crystal & symmetry & system & theory & remark & result \\
\hline
hydroxylated monoclinic HfO2(-111) slab carrying 2.3 terminal OH groups, 2.3 bridging OH groups and 2.3 H2O molecules per square nanometer of surface & - & C atom (in C4H13N2Si; bonded to 3 H and N; one of 4 alike) of the adsorbed product of the step O-H* + SiH(NMe2)3 → O-SiH(NMe2)2* + HNMe2, coverage 0.76 per nm² & PBEsol ΔSCF on r2SCAN+rVV10 geometries & not checked against measurements; the product may have lower forms & ΔE_B(C 1s) relative to gas-phase 3DMAS (C bound to 3 H and N) -0.90 eV \\
zircon-type ZrSiO4 & - & Ag substituting for Si & DD-RSH-CAM & less sure for a partly filled d or f shell & (2+/+) level relative to the valence band maximum 2.40 eV; (2+/+) level's depth below the conduction band minimum 5.60 eV; (+/-) level relative to the valence band maximum 2.67 eV; (+/-) level's depth below the conduction band minimum 5.33 eV; (-/2-) level relative to the valence band maximum 3.33 eV; (-/2-) level's depth below the conduction band minimum 4.66 eV \\
O diffusion along the Σ5 (210)[001] symmetric tilt grain boundary in fcc Au & - & - & PBEsol & the same calculation in r2SCAN missed its lab check & Arrhenius activation energy for diffusion along [001], including any point-defect formation term 0.25 eV; Arrhenius activation energy for diffusion along [1-20], including any point-defect formation term 0.32 eV; minimum activation energy over directions, referenced to bulk diffusion -0.37 eV; minimum Q_gb plus segregation energy, relative to lattice diffusion -1.06 eV \\
reaction AlH3(N(CH3)3)* → AlH3* + N(CH3)3* on Al-terminated Al3Ta(110) precovered with 5.7 I per nm² & - & 1.4 nm² cell & r2SCAN+rVV10//rev-vdW-DF2 & the same calculation in rev-vdW-DF2 missed its lab check on clean surfaces' barriers; the surface itself rearranges; the layer rearranges into a higher form than its reference, and a lower one may exist; only an estimate, as no saddle converged & transition-state level on the energy profile, with the gas-phase reactant as zero -0.47 eV \\
the gas-phase abstraction AlH(CH3)2 + CF3 → AlH(CH2)(CH3) + CHF3 & - & - & ωB97X-D3(BJ) & - & reacting C-H bond length in reactant 1 1.11 Å; Mayer's bond order for the reacting carbon-hydrogen bond in the first-listed reactant 0.93; first reactant's Hirshfeld charge on aluminum 0.55 e; first-reactant Hirshfeld net charge on the reacting C -0.32 e \\
electron-impact ionization of Ge(allyl)Cl3 in the gas phase with cleavage to GeCl3⁺ + neutral allyl, leaving 2 free electrons & - & - & CCSD(T)//ωB97X-D3(BJ) & not checked against measurements & E_th (thermochemical, 0 K) 11.24 eV \\
amorphous Ru50Mo50 & - & melt-quenched, atoms at rest & r2SCAN + Kubo-Greenwood on PBEsol geometries & this method missed its lab check on glasses; a learned potential made the glass & residual resistivity 106 uOhm cm \\
adsorbate-free Rh(111) & - & Co atom (bonded to H and 4 C, and to 3 Rh of the surface) of intact adsorbed CoCp2, coverage 1.01 per nm² & PBEsol ΔSCF on r2SCAN+rVV10 geometries & not checked against measurements; partly dissociated, with a bond stretched by over 18%; includes a rearrangement of the slab; about the mean of a spin-split line; less sure for a transition metal in a compound & core-level Co 2p3/2 binding-energy shift (relative to Co bonded to 7 C in gaseous CoCp(CO)2, after adding the adsorbate-free surface's work function) -3.45 eV \\
amorphous In-Ga-Zn-O (In:Ga:Zn = 2:3:1) & - & Ga atom (neighbours O at 1.88, 1.95, 1.97 and 2.03 Å; H at 1.58 Å; nearest metal Ga at 2.99 Å; 1.58 Å from the defect) at an O vacancy holding two H (charge 0; as two H on metals; the missing O was bonded to 1 In, 2 Ga and 1 Zn; nearest metals Ga at 2.0 Å, Ga at 2.2 Å, In at 2.3 Å, Zn at 2.8 Å and Ga at 3.4 Å) & LAK on r2SCAN geometries & such values missed their lab check; a learned potential made the glass; the sign means little, as η is near 1 & C_Q(⁷¹Ga) -29.2 MHz; quadrupole asymmetry parameter η 1 \\
(CH3)3CN ligand dissociation Mo((CH3)3CN)2Cl2* → Mo((CH3)3CN)Cl2* + (CH3)3CN* on molybdenum(110) at an Zn precoverage of 14.3 nm⁻² & - & 1.75 nm² cell & RPBE//rev-vdW-DF2 & an adsorbed state may be short-lived; the barrier may be far too high, as the top wasn't joined to the reactant; no saddle, as the path falls straight to the products; the reactant is unbound in this method, so this means little & E_a along the proposed path (from the adsorbed reactant) 1.26 eV \\
α-cristobalite SiO2 cut along the (101) plane and hydroxylated to 4.9 Q³ Si–OH groups per nm² & - & etch step (*O)3SiF + HF(g) + H2O(g) → (*O)2SiF2 + *OH + H2O(g) (HF breaking the Si-O back bond, with H2O as the proton's relay; biaxially strained by -2%), 1.57 nm² cell & transition-state theory on HSE06-D3(BJ)//r2SCAN+rVV10 & r2SCAN+rVV10 missed its lab check on barriers; the products lie above the transition state & log10 of the rate constant in s⁻¹ for reaction from the adsorbed state at 25 °C -12.5; log10 of the rate constant in s⁻¹ for reaction from the adsorbed state at 250 °C -2.3; log10 of the rate constant in s⁻¹ for reaction from the adsorbed state at 600 °C 3.1 \\
gas-phase transition state en route from WOF4 and H2S to the addition product W(OH)(SH)F4 & - & singlet path & ωB97X-D3(BJ) & - & magnitude of the imaginary vibrational frequency 1359 cm⁻¹; Hirshfeld fragment charge (first reactant) -0.08 e \\
Si-face 4H-SiC(0001) with 1 ML of H in on-top sites & - & surface Si atom (bonded to 3 C, and to F of the adsorbate; 0.1 Å below the adsorbate-free surface's top heavy atom) beside reacted F2 (split into F (on Si) and HF (with H from the slab, with no bond to the surface)), coverage 1.02 per nm² & r2SCAN+rVV10 & other products may be lower & d(Si–C) 1.86 Å; distance from surface Si to the bonded F atom of the adsorbate 1.62 Å \\
initially bare rutile GeO2(110), after replacing 5.6 O per nm² by 2 Cl each & - & reaction O(surface) + Cl2(g) → 2 Cl(surface) + 1/2 O2(g), 1.07 nm² cell & r2SCAN+rVV10 & not checked against measurements; a rebuilt layer, which a real surface needn't reach; sensitive to the slab's thickness & mean reaction energy between zero coverage and this coverage 0.00 eV \\
zinc-blende ZnS & F-43m & W on Zn's site & r2SCAN with HSE06 band edges & a further charge may be stable; a charge may not be stable & upper limit of the stable charge-state range 3 e \\
bare Ir(111) substrate & - & ordered monolayer of the thiol C6H6S (R-SH → RS* + ½ H2, R = phenyl), 4.49 molecules per nm², 2 per cell & BEEF-vdW on rev-vdW-DF2 geometries & not checked against measurements & work function of the bare surface 5.72 eV \\
C-type Y2O3 & - & Al substituting for Y next to Ge substituting for Y, charge 0, spin 1/2, on the Y site with 6 O at a mean 2.28 Å and the Y site with 6 O at a mean 2.28 Å, about C1 symmetry, nucleus: O with 3 Y at 2.17 to 2.25 Å, 2.58 Å from the atom with the most spin & r2SCAN on HSE06 geometries & this charge is never the stable one & ¹⁷O quadrupole coupling constant -2.01 MHz; integrated spin magnetization in the atom's Voronoi volume 0.076 electrons \\
CuCl2 surface with (001) orientation & - & reaction Cu(OH)* + Cl* → Cu vacancy + CuCl(OH)(g) at a top Cu atom (originally bonded to 4 Cl), 1.67 nm² cell & rev-vdW-DF2//r2SCAN+rVV10 & not checked against measurements; a lower magnetic state may exist; its electronic state is in doubt & etch product desorption energy 3.01 eV \\
amorphous Ga-Zn oxide (Ga:Zn = 1:1) & - & O atom (bonded to 1 Ga and 2 Zn; 2.83 Å from the defect) at an O vacancy (charge 0; the missing O was bonded to 1 Ga and 3 Zn; nearest metals Zn at 1.6 Å, Zn at 1.6 Å, Zn at 1.9 Å, Ga at 2.2 Å and Ga at 3.2 Å) & HSE06 on r2SCAN geometries & such values missed their lab check; a learned potential made the glass & C_Q(¹⁷O) 3.95 MHz \\
Si0.5Ge0.5(100)-(2×1):H (one H per dimer atom) & - & etch step (*Si)GeF3 + HF(g) → *SiH + GeF4(g) (HF breaking the last Ge-Si back bond; once the site has reacted with 2 HF), at the Ge that starts bonded to F at 1.73, F at 1.75, F at 1.75 and Si at 2.39 Å, whose 2.39 Å bond breaks, 1.22 nm² cell & HSE06-D3(BJ)//r2SCAN+rVV10 with a ωB97M-V cluster correction & r2SCAN+rVV10 missed its lab check on barriers; may include the relief of strain in an etched pit; one random arrangement of the alloy & backward activation energy E_a,b (adsorbed products as reference) 2.15 eV \\
Cu(acac)2(ads) → Cu(acac)(ads) + acac(ads) on C2H5-precovered θ-CuAl2(001), Al termination (2.7 C2H5/nm²) & - & 1.83 nm² cell, acac: acetylacetonate & rev-vdW-DF2 & this method missed its lab check on clean surfaces' barriers; the surface itself rearranges; it may split as it lands; the saddle has no imaginary mode on a rigid slab; an earlier saddle may be higher & activation barrier relative to the adsorbed reactant 0.51 eV \\
HfN & Fm-3m & dissolved In, rich limits set by the pure elements or spontaneous vacancies, ignoring other compounds & r2SCAN & this method missed its lab check & Hf-rich equilibrium activation enthalpy of diffusion via V_Hf, with its most stable site as the zero of energy 5.40 eV; Hf-rich equilibrium activation enthalpy of diffusion via V_N, with its most stable site as the zero of energy 6.05 eV; N-rich equilibrium activation enthalpy of diffusion via V_Hf, with its most stable site as the zero of energy 4.52 eV; N-rich equilibrium activation enthalpy of diffusion via V_N, with its most stable site as the zero of energy 8.70 eV \\
freestanding ZrO2 membrane with (101) faces and 8 cation layers, derived from the polar oIII polymorph (Pca2_1) & - & polar axis c, with 1 × (O added as a peroxide) on each face per 37 Å² cell & r2SCAN+rVV10 & not checked against measurements; the bare film is only metastable; it may have no barrier to the lower form; only metastable & change in ionization potential relative to the bare film (from the bulk VBM, averaged over both surfaces) 0.48 eV \\
aqueous [Bi(C5H7O2)(OH)(H2O)2]⁺ & - & roughly square pyramidal, singlet, ligand bound by 2 carbonyl O; ligand, in any protonation state: acetylacetonate & B3LYP-D4/C-PCM with no outer waters & - & max. harmonic vib. freq. 3821 cm⁻¹ \\